Relaxed structures from a DFT study of N on O's site near the interface of amorphous Al2O3 on amorphous InGa3Zn2O8

They can include metastable forms and reference structures, such as a clean host or a free molecule. Learned potentials proposed many of the starting structures, and made any amorphous part.

A periodic cell (Al104Ga60In20NO315Zn40, charge +4, net moment 1 μB), relaxed in HSE06:
540
Lattice="11 11 0 -11 11 0 0 0 25.3497" pbc="T T T"
O -3.11 9.406 0.204
Ga -2.707 4.012 0.321
O 5.884 6.904 0.274
O 7.929 9.51 0.255
O 0.284 9.938 0.256
O 0.346 20.98 0.295
Ga -2.507 15.059 0.402
In 2.481 3.922 0.5
In 2.597 14.925 0.452
O -5.434 7.235 0.592
Zn -3.409 11.331 0.679
Zn 7.644 11.426 0.73
Zn -7.351 11.731 0.691
Zn 3.638 11.692 0.696
Ga -1.409 9.115 0.939
Ga 5.568 16.29 0.938
Ga -1.341 20.156 0.929
Ga 3.281 7.322 1.016
Ga 3.529 18.39 0.967
O 3.672 5.51 1.149
O 1.468 7.768 1.15
Ga -5.491 16.149 1.085
O 3.726 16.505 1.137
O -2.057 5.541 1.17
In -0.043 6.219 1.231
O 5.872 14.223 1.186
O -1.903 16.583 1.204
O 1.616 18.806 1.198
O -5.259 14.173 1.264
In 0.124 17.273 1.31
O -2.044 2.897 1.644
O 3.292 10.105 1.721
O -7.66 10.159 1.732
O -7.988 13.316 1.704
O 3.024 13.303 1.682
O -1.928 13.881 1.653
Zn 0.029 13.893 1.722
O 0.394 1.055 1.809
Zn -0.109 2.918 1.755
O 0.39 11.994 1.772
Zn -9.506 9.75 1.929
Zn 1.423 9.846 1.896
O -1.994 10.584 2.128
O 9.042 10.608 2.158
O -4.704 11.361 2.153
O 6.314 11.386 2.178
O 0.811 4.517 2.302
O -1.108 7.83 2.325
O 0.868 15.492 2.324
O -1.079 18.879 2.328
Ga 6.069 13.125 2.615
O 4.017 7.81 2.665
O -7.007 7.857 2.749
Ga -4.955 13.075 2.666
O -4.971 5.571 2.761
Zn -2.687 6.439 2.821
O -5.021 16.557 2.835
Zn -2.618 17.479 2.812
O 7.231 8.04 2.91
O -3.737 8.048 3.021
Ga -0.72 11.412 3.18
Ga 10.33 11.412 3.198
Zn -2.323 3.676 3.362
Ga -5.346 7.333 3.365
Ga 5.653 7.335 3.404
Ga -7.104 9.892 3.448
Ga 3.887 9.89 3.43
In 7.329 10.031 3.43
Zn -2.241 14.638 3.384
In -3.691 10.04 3.454
Ga -8.155 13.023 3.479
Ga 2.875 13.035 3.471
O 0.386 9.876 3.605
O 0.424 20.877 3.62
O 0.971 6.755 3.836
O 4.681 13.577 3.846
O 0.952 17.741 3.803
O -3.689 13.433 3.94
O -6.331 13.541 3.898
Zn 4.818 15.617 3.896
Ga -0.264 8.109 3.958
O 7.278 13.446 3.968
Zn -6.197 15.578 3.978
Ga -0.249 19.127 3.971
Ga 1.29 4.843 4.072
O -8.095 11.359 4.145
O 2.912 11.36 4.12
Ga 1.319 15.83 4.082
Zn 2.825 7.148 4.248
Zn 2.807 18.161 4.236
O -0.999 1.882 4.305
O -2.311 5.267 4.343
O 5.464 9.68 4.334
O -0.993 12.899 4.288
O -2.329 16.265 4.32
O -5.54 9.762 4.383
O 1.78 2.989 4.566
O 1.806 13.973 4.578
O 3.138 16.258 4.647
O 3.117 5.251 4.659
O -2.328 10.699 4.919
O 8.648 10.675 4.936
O -8.005 8.912 4.995
O 3 8.914 4.955
Zn 1.648 10.341 5.121
O -5.783 7.227 5.167
O 5.185 7.209 5.184
Zn -9.336 10.344 5.154
Ga -2.701 12.52 5.244
Ga 8.303 12.509 5.236
O -0.968 8.03 5.62
Ga -5.545 13.434 5.614
Ga 5.498 13.467 5.558
O 5.901 15.275 5.61
O -0.986 19.011 5.61
O -5.104 15.238 5.66
O 0.518 4.722 5.796
O 0.533 15.711 5.796
Zn -0.346 2.961 5.902
Zn -0.325 13.947 5.906
Ga -6.356 8.844 5.962
Ga 4.629 8.843 5.966
O -4.36 12.143 6.128
O 6.633 12.138 6.108
In -3.224 5.005 6.248
In -3.221 15.994 6.228
Zn 4.772 16.871 6.404
O -2.273 2.859 6.514
In 2.41 3.857 6.532
Zn 4.768 5.864 6.45
O -2.264 13.869 6.513
In 2.438 14.845 6.527
Zn -0.269 6.343 6.583
Zn -0.27 17.331 6.581
In -1.902 9.566 6.687
In 9.088 9.55 6.692
O 0.603 10.295 6.686
O 4.053 13.436 6.722
O 0.59 21.288 6.695
O -6.989 13.43 6.756
O -6.464 10.434 6.973
O 4.527 10.433 6.965
O -3.915 9.16 7.202
O 7.062 9.15 7.203
O 0.926 2.483 7.442
Ga -4.698 10.8 7.401
Ga 6.3 10.804 7.378
O 0.943 13.476 7.442
O 1.32 18.059 7.436
O -1.815 5.736 7.485
O 1.295 7.08 7.48
O -1.823 16.722 7.478
O -4.71 6.007 7.642
O 3.582 5.082 7.741
O 3.612 16.078 7.725
O -4.712 16.986 7.672
O -6.783 8.028 7.751
O 4.204 8.031 7.753
Ga 0.84 8.769 7.795
Zn -9.531 11.614 7.757
Zn 1.493 11.606 7.761
Ga 0.849 19.743 7.771
O 8.83 11.231 8.073
O -2.174 11.254 8.057
Ga 4.434 12.907 8.431
O -0.904 19.811 8.436
O -0.904 8.904 8.505
Ga -6.586 12.896 8.461
In -2.987 13.201 8.488
In 8.017 13.197 8.486
Ga -7.154 9.757 8.633
Ga 3.846 9.772 8.642
Zn 2.835 6.695 8.696
O 6.108 12.147 8.694
O -4.897 12.158 8.704
Zn 2.854 17.696 8.672
In -4.832 7.808 8.763
In 6.147 7.809 8.776
O -8.964 9.467 8.92
O 2.036 9.508 8.925
O -7.881 11.704 8.863
O 3.135 11.73 8.876
Ga 5.429 15.818 8.921
O -3.893 3.984 9.022
Ga -5.57 15.811 8.966
O -3.897 14.971 9.101
Ga 0.345 2.728 9.218
Zn -2.227 5.107 9.24
Ga 0.348 13.719 9.215
Zn -2.236 16.088 9.235
O -1.374 3.2 9.525
O -1.373 14.189 9.526
O -5.528 9.686 9.586
O 5.455 9.685 9.611
O 4.477 14.284 9.634
O 0.237 0.854 9.684
Ga -1.408 10.889 9.745
O 0.24 11.855 9.682
O -6.539 14.281 9.654
O 1.578 3.941 9.834
Ga 9.572 10.928 9.777
O 1.589 14.935 9.826
O -6.161 6.281 9.938
Ga -1.518 7.906 9.932
Ga -1.537 18.873 9.867
O 4.825 6.287 9.957
O -3.238 7.321 9.971
O -3.26 18.308 9.982
Zn -9.09 11.001 10.334
O -0.976 6.228 10.4
Zn 1.913 11.052 10.363
O -0.988 17.208 10.376
O 2.057 6.913 10.616
Zn -4.715 11.201 10.552
Zn 6.28 11.224 10.554
O -2.786 11.961 10.556
O 8.201 11.992 10.553
O 2.049 17.892 10.584
Ga 3.04 3.321 10.813
Ga 3.071 14.336 10.803
O -1.234 20.436 10.944
O -1.222 9.466 11.008
In 0.708 16.382 11.141
In 0.713 5.395 11.191
O -8.035 9.764 11.33
O 2.937 9.803 11.357
O -8.568 12.707 11.499
O 2.43 12.765 11.542
In -1.858 2.583 11.651
Zn -3.144 6.274 11.722
In -1.873 13.53 11.651
Zn -3.166 17.27 11.731
Ga 4.457 17.316 11.735
Ga 4.405 6.327 11.75
Ga 2.17 19.242 11.85
Ga 2.15 8.277 11.873
O -0.045 3.562 12.022
O 3.502 4.646 12.02
O -0.032 14.479 11.983
O 3.554 15.638 12.027
O -2.869 4.391 12.105
O -5.686 11.946 12.061
O 5.326 11.973 12.076
O -2.732 15.42 12.179
O 6.052 6.81 12.438
O -4.916 6.868 12.392
Zn -7.347 11.109 12.518
Zn 3.673 11.142 12.524
O -0.726 1.057 12.778
Ga 1.058 1.473 12.763
Ga 1.08 12.575 12.84
Ga -1.175 20.031 12.768
O 3.463 7.46 12.938
Ga -1.166 9.093 12.859
O -0.702 12.096 12.891
O 3.474 18.409 12.916
O -2.488 7.797 12.974
O 0.613 8.331 13.015
O -2.539 18.792 12.975
O 0.609 19.273 12.973
O 0.687 5.636 13.318
O 0.591 16.593 13.26
Ga -4.818 12.8 13.387
Ga 6.183 12.768 13.449
Ga -4.248 8.2 13.514
Ga 6.691 8.188 13.532
O -9.072 10.992 13.499
O 1.996 11.112 13.544
O 8.019 13.048 13.619
O -5.019 14.617 13.558
O -2.979 13.085 13.666
O 5.964 14.583 13.716
Al -0.003 15.023 13.682
Zn -6.891 15.056 13.714
Zn 4.084 15.062 13.749
Al -3.19 4.019 13.797
Al 0.135 4.034 13.775
O -4.412 9.986 13.794
O 6.536 9.969 13.819
Al -3.198 15.024 13.825
O 1.337 2.748 13.992
O 1.233 13.861 14.13
Al 0.7 17.999 14.243
Al 0.702 7.064 14.292
O 9.688 9.986 14.335
O -1.352 10.026 14.449
O -1.471 3.976 14.529
Ga 9.427 11.922 14.527
Ga -1.559 11.941 14.623
O -3.495 5.548 14.74
Al -7.265 7.427 14.711
Al 3.724 7.484 14.736
O -1.464 15.034 14.684
O 4.12 5.659 14.936
O -3.505 16.503 14.853
O -5.274 7.541 15.027
O 4.194 16.648 14.995
O 5.696 7.562 15.067
O -7.677 9.207 15.065
O 3.376 9.27 15.12
Al -9.049 10.387 15.123
Al 2.032 10.481 15.15
O -5.503 12.285 15.085
O 5.52 12.257 15.158
O 2.095 17.747 15.242
O 2.088 6.821 15.323
O -0.668 7.294 15.344
Al -4.497 10.794 15.319
O -0.696 18.222 15.272
Al 6.488 10.733 15.373
O 3.265 3.354 15.453
Al -5.118 5.677 15.543
O 3.296 14.39 15.515
Al -5.208 16.772 15.52
Al -2.235 6.476 15.671
O -0.43 1.862 15.846
Al 1.478 2.444 15.759
O 0.804 4.24 15.83
Al 2.499 5.064 15.769
Al -2.233 17.447 15.755
Al -1.089 19.944 15.766
Al -1.082 8.998 15.94
O 8.101 11.295 15.9
Al 1.469 13.519 15.884
Al 2.593 16.111 15.902
O -2.781 8.177 16.028
O 0.671 9.694 16.005
O -2.957 11.405 15.98
O -8.717 11.868 16.02
O -0.481 12.909 15.98
O 2.294 11.955 16.084
Al -6.248 13.605 16.092
Al 4.814 13.636 16.144
O 0.607 20.592 16.071
O 0.895 15.288 16.221
O -2.715 19.149 16.171
Al -1.099 3.56 16.296
O -5.207 15.026 16.259
O 5.868 15.038 16.433
O -5.245 9.751 16.511
Al -1.128 14.568 16.46
Al -4.485 8.079 16.643
O 5.796 9.685 16.606
Al -6.923 9.306 16.661
Al 4.097 9.309 16.749
O -2.783 2.856 16.877
O -1.913 5.169 16.867
Al 6.631 8.065 16.924
O -4.263 6.251 17.085
O -6.783 7.639 17.087
O -2.92 13.927 17.122
Al -3.735 15.501 17.107
O -2.008 16.19 17.064
O -4.392 17.239 17.102
O 4.106 7.629 17.159
Al -3.598 4.379 17.274
Al 8.082 12.211 17.414
O 2.601 5.21 17.519
Al -2.993 12.231 17.546
O -8.059 10.115 17.621
O -6.653 12.858 17.616
O 2.768 16.322 17.649
O 1.637 2.517 17.726
Al 1.18 9.68 17.714
O 2.963 10.202 17.665
O 4.381 12.965 17.679
O 1.625 13.534 17.849
Al 1.168 20.557 17.799
Al -8.28 11.929 17.864
Al 2.773 12.042 17.929
Al 2.744 6.903 17.964
O -0.806 9.171 18.046
O 1.394 7.998 18.122
O -0.546 3.492 18.153
Al 1.308 15.369 18.222
Al 3.036 17.983 18.204
Al 1.246 4.283 18.312
O 6.631 11.7 18.287
O -0.607 14.5 18.273
O 1.543 18.921 18.282
O -4.115 8.339 18.357
O -4.428 11.477 18.379
O 9.489 11.829 18.418
O -0.667 20.084 18.367
Al 0.033 1.799 18.457
O -1.585 11.879 18.546
O 0.269 5.765 18.618
O 6.999 8.614 18.599
O -9.991 11.192 18.558
O 0.935 11.195 18.622
Al 0.013 12.829 18.586
O 0.252 16.798 18.581
Al -1.419 5.064 18.844
Al -3.662 6.676 18.841
Al -0.222 7.491 18.833
O -5.975 15.358 18.868
O -3.352 4.74 19.001
O -1.918 6.853 18.957
N -4.853 15.414 18.999
Al -1.298 16.104 18.952
Al -0.107 18.47 19.05
Al -4.427 9.841 19.105
Al -5.858 12.371 19.111
Al 5.241 12.65 19.215
O -2.025 17.746 19.249
Al -1.429 10.294 19.346
Al 6.486 10.218 19.351
Al 9.58 10.347 19.393
O 3.283 6.708 19.65
O -7.422 11.707 19.686
O 3.441 12.008 19.682
O 4.876 9.392 19.768
O -5.966 9.458 19.849
O 3.636 17.855 19.852
Al -3.477 18.495 19.877
O 1.906 4.148 20.065
O -4.907 6.351 20.056
O -2.99 10.019 20.119
O 1.945 15.326 20.069
O 0.548 1.879 20.181
O 5.898 6.647 20.223
O 8.048 10.331 20.228
O 6.163 13.873 20.186
Al 4.518 7.789 20.279
O 0.577 12.918 20.289
O -4.939 13.215 20.281
Al -9.943 11.155 20.441
O -8.949 9.65 20.525
Al 1.091 11.17 20.494
O -1.128 4.82 20.601
O 0.162 7.71 20.573
O 2.248 9.766 20.617
O 5.721 11.49 20.57
Al 6.303 15.64 20.553
Al -5.856 7.765 20.715
Al 3.92 10.614 20.69
O -1.197 15.73 20.697
Al 2.797 5.46 20.796
Al -7.284 10.194 20.771
O -0.5 10.409 20.806
Al 3.089 16.5 20.825
O 0.246 18.455 20.774
O -0.506 21.423 20.866
Al 1.445 14.063 21.229
Al 1.266 2.99 21.277
Al -0.082 6.098 21.353
O 4.483 15.54 21.359
Al 1.716 8.228 21.516
O 7.438 8.159 21.47
O 4.258 4.743 21.56
Al 6.759 12.705 21.57
Al 0.214 16.784 21.575
Al 1.789 19.145 21.579
O -4.492 8.372 21.678
Al -5.211 16.669 21.66
O 1.657 6.281 21.828
O 3.656 8.042 21.836
O -7.268 8.438 21.846
Al -3.337 9.601 21.821
Al -4.178 12.907 21.776
Al 7.987 9.713 21.915
O 1.979 17.303 21.95
O -3.649 4.879 22.037
O 8.432 13.392 22.008
Al -1.915 4.241 22.109
O -2.565 13.569 22.127
O -9.801 11.472 22.209
Al -2.067 15.447 22.227
O 1.122 11.406 22.289
O 2.793 13.449 22.26
O -8.286 13.567 22.316
O 0.18 3.729 22.412
O -6.974 11.048 22.388
O -4.124 11.175 22.424
O 0.565 15.043 22.397
O -3.713 16.135 22.388
O 4.008 10.907 22.508
Al -0.317 10.283 22.624
O -1.179 6.103 22.734
O 7.074 11.068 22.686
Al 4.261 14.365 22.659
Al -0.169 21.337 22.686
O -1.857 9.192 22.753
Al -6.836 14.44 22.773
O -1.059 17.03 22.833
O 5.737 13.418 22.856
O -5.255 13.685 22.931
O -1.624 20.277 22.924
O 0.866 8.864 23.026
Al -8.384 11.916 23.041
O 5.311 6.488 23.148
Al 2.585 11.835 23.062
O 0.994 19.921 23.06
O -5.91 6.458 23.195
Al -4.33 5.836 23.378
Al -6.668 7.978 23.448
Al -1.709 7.561 23.544
Al 4.321 7.924 23.46
Al 5.496 10.848 23.522
Al -5.572 10.868 23.477
Al -1.509 18.588 23.533
Al 8.893 12.889 23.645
Al -2.044 12.963 23.719
O -0.873 11.653 23.929
O 10.201 11.715 23.948
O 5.548 9.121 24.031
Al -4.24 16.978 24.015
O -1.677 3.712 24.051
Al 0.112 3.997 24.112
O -3.346 7.154 24.053
O -5.506 9.221 24.093
O -1.562 14.743 24.067
Al 0.227 15.055 24.101
O -3.115 18.281 24.153
O 4.149 14.49 24.418
O -6.883 14.605 24.512
O 2.995 7.975 24.607
O -7.982 8.057 24.606
O -8.792 11.63 24.686
O 2.198 11.563 24.714
O -4.305 4.681 24.809
Al 1.095 8.427 24.769
O -5.832 11.943 24.834
Al 5.793 13.59 24.764
Al -5.176 13.655 24.817
Al 1.213 19.467 24.807
O 5.209 11.858 24.922
O -3.381 12.894 24.856
O 7.609 12.957 24.859
O 0.978 5.243 24.963
O -0.673 7.75 24.97
Al -4.332 8.263 25.041
O -4.184 15.522 25.006
O 1.075 16.233 25.035
O -0.523 18.759 25.004
Al 6.792 8.328 25.075
O 0.659 13.656 25.098
O 0.65 2.698 25.18
Al 0.539 0.842 25.312
Al 0.512 11.8 25.259
